Computed values

With DFT-LDA, we obtain for WMoC₂ (No. 25) a mean density of states in a window of roughly ±0.4 eV centred on E_F of 0.192 states/eV per atom. With GGA-PBEsol, we obtain for ThPt2Si2 (Immm) (under -1.2% of biaxial strain in the (100) plane) a mean density of states in a window of roughly ±0.4 eV centred on E_F of 0.513 states/eV per atom.